compound, symmetry, method, remark, theoretical optical gap E_opt from G_0W_0 plus the Bethe-Salpeter equation [eV]
KAcS2, R-3m, G0W0 with the Bethe-Salpeter equation (from r²SCAN), "estimated for the indirect exciton, with the direct one at 4.15 eV", 4.02